compound & space group & system & theory & remark & result \\
\hline
Ru4HfBa6CsO18 & P3m1 & - & r2SCAN+rVV10 & - & compression modulus 102 GPa \\
Ru15Ti9Ge8 & Amm2 & - & r2SCAN meta-GGA & - & E_f -0.72 eV atom⁻¹ \\
cubic Mo2HfO8(110) slab & P213 & - & r2SCAN meta-GGA & - & E_surf 0.65 J m-2 \\
Pt7IrRu8Sc15Si(001) slab & Cm & - & DFT (PBEsol) & - & E_surf 1.88 J m-2 \\
Rh4In3Li2NaF24 & R-3 & - & r2SCAN meta-GGA & - & E_f -2.39 eV atom⁻¹ \\
Ta2KRbTe2O12 & C2221 & neutral oxygen vacancy & HSE06 hybrid DFT & - & vacancy-induced change in total magnetic moment 0.00 μ_B \\
Nb2Sn2O7 & C2/c & oxygen-site nitrogen & r2SCAN+rVV10, against HSE06's band edges & - & donor CTL below the CB minimum 2.34 eV; acceptor ionization energy 0.57 eV; distance of the deepest charge transition level from the closer band edge 0.57 eV \\
Nb11PdSr8BaTl3O40 & Pm & - & r2SCANh & - & E_f -2.88 eV atom⁻¹ \\
GaKS2 & I-42d & - & HSE06 hybrid DFT & - & calculated smallest valence-to-conduction band separation at the same k-point 3.72 eV \\
Hf9Si8N16 & C2/m & - & r2SCAN meta-GGA & - & magnetic moment per atom 0.00 μB/atom \\
HgTa28Te4Se4 & P-42m & - & r2SCAN+rVV10 & - & atomic volume 20.9 Å^3/atom \\
RhMgP(101) slab & Pnma & - & r2SCAN meta-GGA & - & E_vac − EF 3.65 eV \\
Nd2O2CN2(10-11) slab & P-3m1 & - & band alignment in G0W0 (on r2SCAN's bands) & 4f levels left out & IP (G0W0, most stable surface) 6.84 eV; EA (G0W0, most stable surface) 1.23 eV \\
Mn5V3Si16 & I4/mmm & - & r2SCAN meta-GGA & - & G 145 GPa; Young's modulus E 345 GPa \\
TiBeN2 & P63mc & - & r2SCAN meta-GGA & - & D_calc 3.97 g/cc; energy above the convex hull of competing phases 84 meV atom⁻¹; cohesive energy Ec 5.93 eV atom⁻¹ \\
MgCu3LiSi2S7(130) slab & Cc & - & r2SCAN meta-GGA & - & E_surf 0.45 J m-2 \\